First-principles data

Crystal	Symmetry	Functional	Mean atomic volume [Å³ per atom]
orthorhombic titanium iridium silicide TiIrSi	Pnma	PET-OMAD-S (machine-learned potential)	14.3